SnTaTe₄, freestanding sheet, +2% in-plane biaxial strain by PBEsol (remark: without LO-TO splitting) => top zone-centre optical mode 173 cm-1
hexagonal cadmium selenide, +3% strain along [0001], no Poisson relaxation by PBE+D3 (remark: without LO-TO splitting) => top zone-centre optical mode 173 cm-1